Calculated properties

| crystal | symmetry | case | theory | result |
|---|---|---|---|---|
| MgCd4Se5 | R3m | +2.4% biaxial strain in the (0001) plane, other dimensions held | r2SCAN meta-GGA | calculated band gap 1.20 eV |
| PdTe3Se2 | P2/m | - | r2SCAN meta-GGA | density of states within about 0.4 eV of the Fermi level 0.373 states/eV per atom; highest zone-centre vibration of the computed cell 199.4 cm⁻¹ |
| Ca6AgAuIn4 | I4/mmm | - | HSE06 hybrid DFT | density of states within about 0.4 eV of the Fermi level 0.439 states/eV per atom |
| LaRhIn5 | P4/mmm | - | r2SCAN meta-GGA | resistivity from phonons at 300 K (in the basal plane) 12.37 μΩ cm; resistivity from phonons at 300 K (along c) 18.81 μΩ cm; electron-phonon coupling constant λ 0.263; electrons' mean free path at 300 K 13.63 nm |
| AlB2PAs2 | Imm2 | +1.2% uniaxial strain along [010] | HSE06 hybrid DFT | calculated band gap 1.35 eV |
| ordered TaGe0.25Si1.75 | Pmm2 | - | r2SCAN meta-GGA | volume 14.7 Å³/atom |
| BaPt2Cd2 | I4/mmm | at 3 GPa | SG4 | calculated band gap 0.00 eV |
| ordered HgSe0.4Te0.6 | R3m | +1.5% uniaxial strain along [1-100], other dimensions held | Stillinger-Weber (force field) | lowest optical phonon at the zone centre (negative if imaginary) 22.57 cm⁻¹ |